Simulation summary

compound, theory, remark, thermochemical threshold at 0 K [eV]
dissociative ionization of gaseous Al(CF₃)Cl into Al(CF₃) + Cl⁺ + 2 e⁻ by electron impact, CCSD(T)//ωB97X-D3(BJ), not checked against measurements, 16.23
gas-phase EI fragmentation WSF₂ + e⁻ → [WSF]⁺ + F + 2e⁻, r2SCAN-D4//ωB97X-D3(BJ), not checked against measurements, 14.51